DFT results

hexagonal Mg2RhGa [P6_3/mmc]; DFT (r2SCAN); reflectivity at 450 nm: 55 %; reflectivity at 550 nm: 56 %; reflectivity at 633 nm: 52 %; reflectivity at 650 nm: 53 %
tetragonal Y2Ni3CuGa4 [P-4m2]; DFT (r2SCAN); reflectivity at 450 nm: 47 %; reflectivity at 550 nm: 55 %; reflectivity at 633 nm: 64 %; reflectivity at 650 nm: 64 %
tetragonal ordered Au3In0.75Ga0.25 [P4/mmm]; DFT (r2SCAN); reflectivity at 450 nm: 58 %; reflectivity at 550 nm: 71 %; reflectivity at 633 nm: 75 %; reflectivity at 650 nm: 75 %
hexagonal Fr3AuPo [P6_3/m]; r2SCAN+rVV10; reflectivity at 450 nm: 19 %; reflectivity at 550 nm: 18 %; reflectivity at 633 nm: 14 %; reflectivity at 650 nm: 13 %
Ni2Sb3As [Pm]; DFT (r2SCAN); reflectivity at 450 nm: 62 %; reflectivity at 550 nm: 62 %; reflectivity at 633 nm: 61 %; reflectivity at 650 nm: 61 %
NbVRh [Imma]; DFT (r2SCAN); reflectivity at 450 nm: 60 %; reflectivity at 550 nm: 62 %; reflectivity at 633 nm: 62 %; reflectivity at 650 nm: 62 %
orthorhombic NbBi [Pmma]; r2SCAN+rVV10; reflectivity at 450 nm: 51 %; reflectivity at 550 nm: 55 %; reflectivity at 633 nm: 56 %; reflectivity at 650 nm: 55 %
orthorhombic Rh4Pd [Immm]; DFT (r2SCAN); reflectivity at 450 nm: 77 %; reflectivity at 550 nm: 81 %; reflectivity at 633 nm: 83 %; reflectivity at 650 nm: 83 %
tetragonal HfCoRh2 [P4/mmm]; DFT (r2SCAN); reflectivity at 450 nm: 57 %; reflectivity at 550 nm: 52 %; reflectivity at 633 nm: 48 %; reflectivity at 650 nm: 48 %
tetragonal SrLaRh2N2 [P-4m2]; DFT (r2SCAN); reflectivity at 450 nm: 49 %; reflectivity at 550 nm: 49 %; reflectivity at 633 nm: 46 %; reflectivity at 650 nm: 48 %
tetragonal Ba2Zn3In4Ge [P-4m2]; DFT (r2SCAN); reflectivity at 450 nm: 58 %; reflectivity at 550 nm: 55 %; reflectivity at 633 nm: 58 %; reflectivity at 650 nm: 58 %
HfCo4Rh [F-43m]; DFT (r2SCAN); reflectivity at 450 nm: 57 %; reflectivity at 550 nm: 54 %; reflectivity at 633 nm: 61 %; reflectivity at 650 nm: 62 %